Computed values

Within SevenNet-0 (machine-learned potential), V_Mn (q = 0) in Heusler InMnNi2 (32-atom host supercell, chemical potentials taken from the elemental phases) is found to have a defect formation enthalpy ΔH_f of 0.97 eV.
Within CHGNet 0.3.0 (machine-learned potential), a tetragonal GaIn2NSb2(100) slab [I-4m2, tetragonal] (8.2 Å thick) is found to have a surface energy σ of 0.16 J m⁻².
Within DFT-PBEsol, Au3Li [Pm-3m] is found to have a ΔE_f of -0.36 eV/atom.
Zn substituting for Al (site 1 of 3) in NbWAl6 [Cmmm] (1 in 24) was studied in DFT-PBEsol, where its ΔE_sub equals -0.21 eV.
Se_Te (q = 0) in trigonal Hf2SSe2Te [P3m1, trigonal] (periodic cell with 24 atoms) was studied in r2SCAN+D3(BJ), where its average nearest-neighbor outward relaxation at the defect site equals -0.038 angstrom and its maximum host-atom displacement equals 0.038 angstrom.
Within DFT-r2SCAN, the (100) surface of LaScAl2O6 [Imm2] (8.0 Å film) is found to have an avg. NN distance r_NN of 1.944 angstrom, a slab thickness d between the centres of the outermost atoms of 7.341 angstrom and a minimum atomic pair distance r_min of 1.783 angstrom.
The (100) surface of γ-P3N5 [Imm2] (5.2 Å film) was studied in DFT-PBEsol, where its electron affinity equals 4.69 eV.
A film with its surfaces parallel to the (0001) planes of CuAg2 (film thickness ~13 Å, {111}-oriented with respect to the parent cubic axes) was studied in DFT (LDA) (remark: doubtful: the k-mesh, or the interpolation on it, may be too coarse), where its E_vac − E_F equals 4.77 eV.
Within DFT-PBE, Y substituting for Mg in MgGa2P2 [P63/mmc] (12.5% Y) is found to have a density of states N(E) averaged over approximately E_F ± 0.4 eV of 0.097 states/eV per atom.
rhombohedral AlSc3ZnMgO8 [R3m, rhombohedral] was studied in SevenNet-l3i5 (machine-learned potential), where its mean atomic volume equals 11.6 Å3/atom.
Within DFT-PBEsol, gamma-cuprous iodide (remark: doubtful) is found to have an average high-frequency dielectric constant of 6.650 and an orientationally averaged refractive index in the long-wavelength limit of 2.579. Experimentally, it has an electronic permittivity of 5.5 (optical dielectric constant) and a refractive index of 2.346 (marshite, at 589 nm, natural crystal).
Within DFT-PBE, a monoclinic hafnium zirconate(010) slab [P21/m, monoclinic] (5.4 Å thick) is found to have an avg. NN distance r_NN of 2.017 angstrom, a slab thickness d between the centres of the outermost atoms of 5.090 angstrom and a minimum atomic pair distance r_min of 1.935 angstrom.